SevenNet-0 (machine-learned potential) gives HoIn$_{3}$ (Pm$\bar{3}$m, No. 221) an energy of formation of -0.4 eV per atom.
DFT-PBEsol predicts that In$_{4}$AsPSb$_{2}$ (I$\bar{4}$, No. 82) has an energy of formation of -0.1 eV per atom.
r2SCAN+D3(BJ) gives Hf$_{2}$TiSe$_{6}$ (C2/m, No. 12) an energy of formation of -1.5 eV per atom.
DFT-r2SCAN gives Nb$_{6}$TeSe (Pm$\bar{3}$, No. 200) an energy of formation of -0.2 eV per atom.
DFT-r2SCAN gives HfZrTi$_{2}$Cu$_{4}$Si$_{8}$ (I4mm, No. 107) an energy of formation of -0.5 eV per atom.
PET-OMAD-S (machine-learned potential) predicts that Sn$_{2}$SiSe$_{2}$S$_{2}$ (Cm, No. 8) has an energy of formation of -0.5 eV per atom.
BEEF-vdW gives Ra2AuO3 (Immm) (remark: doubtful: it includes the strain energy of another functional's geometry) an energy of formation of -1.8 eV per atom.
DFT-HSE06 predicts that Hf$_{2}$RuSi$_{2}$ (C2/m, No. 12) (remark: doubtful: it includes the strain energy of another functional's geometry) has an energy of formation of -1.0 eV per atom.